| Formula | Symmetry | System | Functional | Four-phonon contribution to the total scattering rate of heat-carrying phonons at 300 K (BTE, r2SCAN) [%] | Mean free path above which phonons carry half of the heat at 300 K (Boltzmann transport, r²SCAN) [nm] |
|---|---|---|---|---|---|
| Ga4Co5Mn | P4/mmm, #123 | temperature: 300 | DFT-r2SCAN | 13.8 | 15.3 |